r2SCAN predicts that the V_In^0 defect in LaIrIn5 in P4/mmm (Wyckoff 4i, x = 0, y = 0.5, z = 0.31, indium-rich growth) has an E_form of 1.2 eV.

r2SCAN predicts that the V_Al^0 defect in 2H delafossite AgAlO2 (Al-rich chemical potentials) has an E_form of 11.8 eV.

r2SCAN predicts that the V_Ag^0 defect in MgAg2In in Fm-3m (Ag-rich chemical potentials) has an E_form of 0.1 eV.

r2SCAN gives a neutral Zr vacancy in Zr6Rh7Al16 in Fm-3m (Zr-rich) an E_form of 3.4 eV.

r2SCAN predicts that the V_Ge^0 defect in ScFe6Ge4 in R-3m (6c position, (x, y, z) = (0, 0, 0.13), germanium-rich environment) has an E_form of 1.7 eV.

r2SCAN gives the V_Bi^0 defect in δ-BiB3O6 (Bi-rich chemical potentials) an E_form of 7.5 eV.

r2SCAN gives the V_Ni^0 defect in Sc2Ni in Fd-3m (Ni-rich chemical potentials) an E_form of 1.1 eV.

r2SCAN predicts that the V_Pd^0 defect in Fe3C-type Pd3Si (4c position, (x, y, z) = (0.01, 0.25, 0.1), palladium-rich environment) has an E_form of 1.5 eV.